Q: What does GGA-PBE give for a neutral O vacancy (site 2 of 3) in GeSi3O8 (space group Cmmm) (24-atom cell)?
A: The calculated widest band gap in the vicinity of the Fermi level is 2.909 eV and the calculated energy separation between the highest filled and lowest empty states is 2.909 eV.

Task: estimate the GGA-PBE result for the (101̄0) surface of trigonal Pb₆S₅Se (space group P3̄m1, no. 164) (3.7 Å thick film).
Answer: calculated bandgap energy 0.95 eV